Q: What does r2SCAN give for TlCsCl₃ (Fm-3m) (+1% strain applied along the [110] axis) (remark: doubtful)?
A: The hole mass (harmonic mean over directions) is 0.607 m_e.